DFT results

With vdW-DF-cx, we obtain for Ti8Si5Ge3 (P2/m, no. 10) a DOS within ~0.4 eV of E_F of 0.563 states/eV per atom.

With GGA-PBE, we obtain for SrCaO2 (R-3m, no. 166) a lowest zone-centre optic mode frequency (negative when imaginary) of 133.3 cm⁻¹.